Calculated properties

CaBiS<sub>2</sub>Br [No. 12], (010)-plane biaxial strain: +1% by MACE-MPA-0 (machine-learned potential) -> average volume per atom 28.6 A^3/atom
Al3Cu3NbTa [P4mm] by AM05 -> DOS near E<sub>F</sub> (about ±0.2 eV) 0.509 states/eV per atom
Fr<sub>2</sub>Na<sub>3</sub>Br<sub>4</sub>Cl [No. 12] by DFT-r2SCAN (remark: doubtful) -> m<sub>h</sub>* (harmonic average over directions) 3.117 m_0
TiSnS<sub>3</sub>Se [No. 6] by DFT (LDA) (remark: doubtful: it includes the strain energy of another functional's geometry) -> formation energy from the elements -0.81 eV/atom
CaSn<sub>2</sub>S<sub>3</sub> [No. 139], +1% strain applied along the [100] axis by DFT-PBEsol -> E<sub>strain</sub> 0.543 meV atom⁻¹, tension-positive uniaxial stress 0.744 GPa
Co<sub>2</sub>Ni<sub>2</sub>Ga<sub>3</sub>Hg [No. 69] by DFT-PBEsol -> bulk elastic modulus 173 GPa
Te [No. 69] by r2SCAN+D3(BJ) -> DOS near E<sub>F</sub> (about ±0.4 eV) 0.648 states/eV per atom
Au<sub>2</sub>CuSn [No. 123] by DFT-PBEsol -> elastic tensor component C<sub>13</sub> 117.4 GPa, elastic tensor component C<sub>33</sub> 158.2 GPa, elastic tensor component C<sub>44</sub> 17.42 GPa, direction-averaged Drude plasma frequency 7.684 eV, ab-plane unscreened plasma frequency 7.544 eV, Drude plasma frequency for light polarized along c 7.958 eV